| Compound | Symmetry | System | Method | Result |
|---|---|---|---|---|
| tetragonal AlAuTi | I4mm, tetragonal | (110) facet, slab thickness = 6.2 Å | r²SCAN | D(E) averaged from about 0.2 eV below to about 0.2 eV above E_F 0.810 states/eV per atom |
| monoclinic NbTl2CsTe3Se | Cm, monoclinic | - | HSE06 | average nearest-neighbor distance for tellurium atoms 2.615 angstrom; average nearest-neighbor distance for selenium atoms 2.364 angstrom |
| Al2Ga3NP4 | - | slab cut parallel to the (010) plane, about 8 Å thick, orientation given in the ordered crystal's axes, with arsenic in place of the outermost phosphorus | LDA | IP 5.5 eV |
| cubic CaSrBa2 | F-43m, cubic | (110) facet, slab thickness = 16.6 Å | PBEsol | work function 2.6 eV |